| crystal | space group | method | result |
|---|---|---|---|
| WRuPd | Cmcm, orthorhombic | DFT-r2SCAN | imaginary dielectric function ε2 (interband only) at 3 eV 31; imaginary dielectric function ε2 (interband only) at 5 eV 11 |
| Th7Ni3 | P6_3mc, hexagonal | DFT-r2SCAN | imaginary dielectric function ε2 (interband only) at 0.5 eV 173; imaginary dielectric function ε2 (interband only) at 0.75 eV 110; imaginary dielectric function ε2 (interband only) at 1 eV 85; imaginary dielectric function ε2 (interband only) at 1.25 eV 61; imaginary dielectric function ε2 (interband only) at 1.5 eV 44; imaginary dielectric function ε2 (interband only) at 2 eV 27 |
| Sr3Zn2As4 | C2/m, monoclinic | r²SCAN+rVV10 | imaginary dielectric function ε2 (interband only) at 3 eV 12; imaginary dielectric function ε2 (interband only) at 5 eV 9.8 |
| Sr2CaSiO | P4/mmm, tetragonal | DFT-r2SCAN | imaginary dielectric function ε2 (interband only) at 0.5 eV 6.7; imaginary dielectric function ε2 (interband only) at 0.75 eV 6.7; imaginary dielectric function ε2 (interband only) at 1 eV 6.9; imaginary dielectric function ε2 (interband only) at 1.25 eV 7.3; imaginary dielectric function ε2 (interband only) at 1.5 eV 7.6; imaginary dielectric function ε2 (interband only) at 2 eV 8.5 |
| Ca2PtSn3 | Fmmm | DFT-r2SCAN | imaginary dielectric function ε2 (interband only) at 0.5 eV 36; imaginary dielectric function ε2 (interband only) at 0.75 eV 26; imaginary dielectric function ε2 (interband only) at 1 eV 18; imaginary dielectric function ε2 (interband only) at 1.25 eV 12; imaginary dielectric function ε2 (interband only) at 1.5 eV 14; imaginary dielectric function ε2 (interband only) at 2 eV 24 |
| ordered Mg0.5Zn0.5RhGa | P-3m1, trigonal | DFT-r2SCAN | imaginary dielectric function ε2 (interband only) at 3 eV 9.4; imaginary dielectric function ε2 (interband only) at 5 eV 9.9 |
| Zr5PdBi3 | P63/mcm | DFT-r2SCAN | imaginary dielectric function ε2 (interband only) at 3 eV 14; imaginary dielectric function ε2 (interband only) at 5 eV 14 |
| TaPt12Al3 | P4/mmm, tetragonal | DFT-r2SCAN | imaginary dielectric function ε2 (interband only) at 0.5 eV 29; imaginary dielectric function ε2 (interband only) at 0.75 eV 26; imaginary dielectric function ε2 (interband only) at 1 eV 25; imaginary dielectric function ε2 (interband only) at 1.25 eV 27; imaginary dielectric function ε2 (interband only) at 1.5 eV 31; imaginary dielectric function ε2 (interband only) at 2 eV 37 |
| CaCuZn2 | Cmcm | DFT-r2SCAN | imaginary dielectric function ε2 (interband only) at 0.5 eV 70; imaginary dielectric function ε2 (interband only) at 0.75 eV 48; imaginary dielectric function ε2 (interband only) at 1 eV 34; imaginary dielectric function ε2 (interband only) at 1.25 eV 24; imaginary dielectric function ε2 (interband only) at 1.5 eV 20; imaginary dielectric function ε2 (interband only) at 2 eV 10 |
| Hf3Zr2TaN6 | C2/m, monoclinic | DFT-r2SCAN | imaginary dielectric function ε2 (interband only) at 0.5 eV 122; imaginary dielectric function ε2 (interband only) at 0.75 eV 72; imaginary dielectric function ε2 (interband only) at 1 eV 40; imaginary dielectric function ε2 (interband only) at 1.25 eV 17; imaginary dielectric function ε2 (interband only) at 1.5 eV 9.2; imaginary dielectric function ε2 (interband only) at 2 eV 3.8 |
| Ba2Sn3Ge2 | C2/m, monoclinic | DFT-r2SCAN | imaginary dielectric function ε2 (interband only) at 0.5 eV 38; imaginary dielectric function ε2 (interband only) at 0.75 eV 29; imaginary dielectric function ε2 (interband only) at 1 eV 24; imaginary dielectric function ε2 (interband only) at 1.25 eV 17; imaginary dielectric function ε2 (interband only) at 1.5 eV 15; imaginary dielectric function ε2 (interband only) at 2 eV 18 |
| HfPt4Al3 | R-3m, rhombohedral | DFT-r2SCAN | imaginary dielectric function ε2 (interband only) at 0.5 eV 54; imaginary dielectric function ε2 (interband only) at 0.75 eV 45; imaginary dielectric function ε2 (interband only) at 1 eV 46; imaginary dielectric function ε2 (interband only) at 1.25 eV 38; imaginary dielectric function ε2 (interband only) at 1.5 eV 27; imaginary dielectric function ε2 (interband only) at 2 eV 16 |
| Sr3Pt4Ge4 | Immm, orthorhombic | DFT-r2SCAN | imaginary dielectric function ε2 (interband only) at 0.5 eV 57; imaginary dielectric function ε2 (interband only) at 0.75 eV 44; imaginary dielectric function ε2 (interband only) at 1 eV 24; imaginary dielectric function ε2 (interband only) at 1.25 eV 24; imaginary dielectric function ε2 (interband only) at 1.5 eV 21; imaginary dielectric function ε2 (interband only) at 2 eV 9.4 |
| Ba3Ag2Sn9 | Immm, orthorhombic | DFT-r2SCAN | imaginary dielectric function ε2 (interband only) at 3 eV 16; imaginary dielectric function ε2 (interband only) at 5 eV 4.4 |
| MgRhAuZn | Pmmm | DFT-r2SCAN | imaginary dielectric function ε2 (interband only) at 0.5 eV 38; imaginary dielectric function ε2 (interband only) at 0.75 eV 33; imaginary dielectric function ε2 (interband only) at 1 eV 30; imaginary dielectric function ε2 (interband only) at 1.25 eV 25; imaginary dielectric function ε2 (interband only) at 1.5 eV 21; imaginary dielectric function ε2 (interband only) at 2 eV 16 |
| NbNi2Se3 | P2_1/m, monoclinic | r²SCAN+rVV10 | imaginary dielectric function ε2 (interband only) at 3 eV 12; imaginary dielectric function ε2 (interband only) at 5 eV 5.2 |
| LiY4Se5 | I4/m, tetragonal | DFT-r2SCAN | imaginary dielectric function ε2 (interband only) at 0.5 eV 11; imaginary dielectric function ε2 (interband only) at 0.75 eV 21; imaginary dielectric function ε2 (interband only) at 1 eV 17; imaginary dielectric function ε2 (interband only) at 1.25 eV 5.5; imaginary dielectric function ε2 (interband only) at 1.5 eV 2.7; imaginary dielectric function ε2 (interband only) at 2 eV 1.4 |
| TiCuGe | Pnma, orthorhombic | DFT-r2SCAN | imaginary dielectric function ε2 (interband only) at 3 eV 15; imaginary dielectric function ε2 (interband only) at 5 eV 10 |
| SrAgSn | Pnma, orthorhombic | DFT-r2SCAN | imaginary dielectric function ε2 (interband only) at 3 eV 9.0; imaginary dielectric function ε2 (interband only) at 5 eV 5.2 |
| Mg3Pd2Ga3 | Cmcm | DFT-r2SCAN | imaginary dielectric function ε2 (interband only) at 3 eV 9.6; imaginary dielectric function ε2 (interband only) at 5 eV 4.3 |
| CoPtGe4 | R-3m, rhombohedral | DFT-r2SCAN | imaginary dielectric function ε2 (interband only) at 0.5 eV 54; imaginary dielectric function ε2 (interband only) at 0.75 eV 48; imaginary dielectric function ε2 (interband only) at 1 eV 37; imaginary dielectric function ε2 (interband only) at 1.25 eV 27; imaginary dielectric function ε2 (interband only) at 1.5 eV 22; imaginary dielectric function ε2 (interband only) at 2 eV 20 |
| Ca2Pt3AgGe4 | P-4m2, tetragonal | DFT-r2SCAN | imaginary dielectric function ε2 (interband only) at 0.5 eV 84; imaginary dielectric function ε2 (interband only) at 0.75 eV 54; imaginary dielectric function ε2 (interband only) at 1 eV 35; imaginary dielectric function ε2 (interband only) at 1.25 eV 23; imaginary dielectric function ε2 (interband only) at 1.5 eV 19; imaginary dielectric function ε2 (interband only) at 2 eV 12 |
| Ti2IrPt | P4/mmm, tetragonal | DFT-r2SCAN | imaginary dielectric function ε2 (interband only) at 0.5 eV 50; imaginary dielectric function ε2 (interband only) at 0.75 eV 39; imaginary dielectric function ε2 (interband only) at 1 eV 41; imaginary dielectric function ε2 (interband only) at 1.25 eV 31; imaginary dielectric function ε2 (interband only) at 1.5 eV 30; imaginary dielectric function ε2 (interband only) at 2 eV 24 |
| SrNi2Ga9 | P6/mmm, hexagonal | DFT-r2SCAN | imaginary dielectric function ε2 (interband only) at 3 eV 15; imaginary dielectric function ε2 (interband only) at 5 eV 6.9 |